DFT results

hybrid DFT (HSE06) predicts that B at an interstitial site (B_i) in rutile MgF2 (space group P4_2/mnm) has a shortest B–F separation, defect charge +3 of 1.38 Å, a shortest B–F separation, defect charge +1 of 1.49 Å, a shortest B–F separation, defect charge 0 of 1.35 Å and a shortest B–F separation, defect charge -1 of 1.45 Å.